DFT results

1. W4C3 [I4/mmm], P substituting for C (site 2 of 2), 1 in 15: r²SCAN unit-cell parameter a 4.360 Å, unit cell dimension c 8.531 Å, ⟨d⟩ from the doped site to its 6 NNs 2.387 Å, relative variation of the volume per atom 2.609 %
2. ScCu₂Si [Cmcm, orthorhombic], neutral Cu monovacancy, 32-atom simulation cell, with respect to the elemental phases: SevenNet-0 (machine-learned potential) formation energy 0.95 eV
3. Zr₃Co₄Ge₄ [C2/m, monoclinic], substitutional Fe impurity at the Co site, sublattice concentration 1/12: PBEsol (remark: doubtful: it relaxed to a cell whose proportions differ from the given one's by over 8%) density of states N(E) averaged over approximately EF ± 0.4 eV 0.764 states/eV per atom, spin polarisation in the vicinity of the Fermi level -5.77 %, net μ_spin per cell 1.581 μB, largest single-site spin moment (m_max) 1.008 μB
4. Sc₃Au₂Cu [P4/mmm, tetragonal], (101) facet, 9.4 Å slab: HSE06 WF 3.62 eV